Calculated properties

With DFT-HSE06, we obtain for a Pd_Si center in 4H-carborundum (4H stacking, Q = -2 e, electron spin 1, hexagonal (h) Si position, defect symmetry ≈ C_3v) (remark: the ground state is unsure) a net spin magnetization summed over all C sites of 1.00 electrons, a net spin magnetization summed over all Pd sites of 0.78 electrons and a net spin magnetization summed over all Si sites of 0.22 electrons. With HSE06 + Boltzmann transport with a constant relaxation time, we obtain for vanadium diphosphide (space group C2/m, no. 12) (crystal structure from r²SCAN, cell edges b, c, a in order of increasing length) (remark: the same calculation in r2SCAN missed its lab check on Hall coefficients for a constant mean free path; its Fermi surface is small, so slight doping could change this greatly; a component's sign depends on the scattering that is assumed) an orientationally averaged weak-field ordinary Hall coefficient at 295 K of -109 ×10⁻¹⁰ m³/C. Calculations on an O atom (bonded to 2 Ga and 1 Zn; 1.60 Å from the defect) at interstitial H (charge +1; as a hydroxyl; nearest metals Ga at 2.3 Å, Zn at 2.4 Å, Ga at 2.5 Å, Ga at 2.5 Å and Zn at 2.6 Å) in amorphous Ga-Zn-O with Ga:Zn = 2:1 with LAK on r2SCAN geometries (remark: such values missed their lab check; a learned potential made the glass; the sign means little, as η is near 1) yield a ¹⁷O NMR quadrupolar coupling parameter C_Q of -3.55 MHz. Calculations on Zn interstitial in a-Zr2Al2O7 (in charge state +1, E_F = (E_VBM + E_CBM)/2, averaged over the most favourable site per cell) with PBEsol on r2SCAN geometries (remark: not checked against measurements; a learned potential made the glass; charge or spin leaves the guest in some cells) yield a solution energy relative to bulk Zn of 1.13 eV and a formation energy with μ_Zn set to the energy of an isolated Zn atom of -0.45 eV.